Calculated properties

LuAgPb intermetallic (space group F-43m) by PBEsol -> Allen–Dynes log-average phonon frequency (SOC included) 8.7 meV, λ × mean-squared phonon energy with spin-orbit interaction 12 meV²
BaSrAu2Sb2 (space group P-6m2) by PBEsol -> Allen–Dynes log-average phonon frequency (SOC included) 8.4 meV, λ × mean-squared phonon energy with spin-orbit interaction 17 meV²
Heusler Ga2IrLi by PBEsol -> Allen–Dynes log-average phonon frequency (SOC included) 9.5 meV, clean-limit London penetration depth with spin-orbit coupling 38 nm, clean-limit coherence length with SOC 158 nm, relative spread of the superconducting gap Δk across the Fermi surface with spin–orbit coupling (SOC) 35 %, λ × mean-squared phonon energy with spin-orbit interaction 168 meV²
rock-salt AsPa by PBEsol -> Allen–Dynes log-average phonon frequency (SOC included) 11.1 meV, λ × mean-squared phonon energy with spin-orbit interaction 19 meV²